DFT results

## PtRh3 in Pm-3m
PET-MAD-S 1.6 (machine-learned potential) results
average volume per atom: 14.1 Å³/atom